DFT results

| formula | symmetry | case | method | remark | result |
|---|---|---|---|---|---|
| tantalum disilicide (TaSi₂) | P6₂22 | freestanding 0.43-nm-thick (10-11)-oriented thin film, [11-2-3] transport at 300 K, 11-atomic-layer slab with two Si-terminated surfaces, each cleaved 0.67 Å above the underlying Si layer | PBEsol on rescaled r²SCAN geometries | not checked against measurements; functionals differ widely on its moments | ballistic conductance per unit width at E − E_F = -0.2 eV 2.04 G₀/nm; ballistic conductance per unit width at E − E_F = -0.1 eV 1.75 G₀/nm; ballistic conductance per unit width at E − E_F = +0.1 eV 1.37 G₀/nm; ballistic conductance per unit width at E − E_F = +0.2 eV 1.13 G₀/nm |
| Cu occupying a Si site at the coincidence-site-lattice Σ5 (310)[001] symmetric tilt boundary in fluorite NiSi₂ | - | Γ = 1/0.92 atoms/nm² | r²SCAN | not checked against measurements; may depend strongly on the coverage; the fracture surfaces are metastable; the cut leaves faces that lie above the crystal's plain ones | Rice-Wang embrittlement energy per solute atom, signed negative for embrittlers and positive for cohesion enhancers, solute not redistributed after cleavage 0.90 eV; ΔW_sep per unit area, no solute redistribution after cleavage 0.16 J m⁻²; energy to transfer the solute from a substitutional site in bulk NiSi₂ to the free-surface site where cleavage leaves it 1.30 eV |